First-principles data

Crystal; Symmetry; Case; Functional; Remark; Result
As4 B1 In4 P1; Imm2; -; SevenNet-0 (machine-learned potential); -; volume 24.8 Å³ per atom
Au5 Mo1; P-62m; -; optB88-vdW; -; net moment 0.15 μB per atom
orthorhombic perovskite KNbO3; -; under 7.5 GPa; TASK; -; mean electron mass 0.48 electron masses
Nb3Mn8Zn; P3m1; -; PBEsol; -; "lattice constant a 4.705 Å; lattice constant c 7.759 Å; density 8.748 g/cm³; mean distance to the nearest neighbour 2.440 Å"
In3Ga2P2Bi3; R3m; -; PET-OMat-S (machine-learned potential); -; energy of formation 0.03 eV per atom
FeIrPt6; I4/mmm; -1% biaxial strain in the (001) plane; r2SCAN; -; volume 14.7 Å³ per atom
Br2 La2 Si1; P-3m1; -; r2SCAN+D3(BJ); without LO-TO splitting; top optical phonon 285 cm⁻¹
Ba1 O5 Sr1 Y2; P1; -; r2SCAN; -; volume 16.8 Å³ per atom